Q: What does r²SCAN on HSE06 geometries give for the Ge_Al–N_i center in wurtzite aluminum nitride (charge +1, spin 1/2, about Cs symmetry, nucleus: N with 1 Ge at 1.84 Å and 3 Al at 1.89 to 1.94 Å, 2.82 Å from the atom with the most spin, mean of 2 alike) (remark: in a test radical the isotropic part was over 25% off the all-electron value)?
A: The a_iso(¹⁴N) is 3.13 MHz and the ¹⁴N anisotropic hyperfine constant b (A∥ = a + 2b) is 0.98 MHz.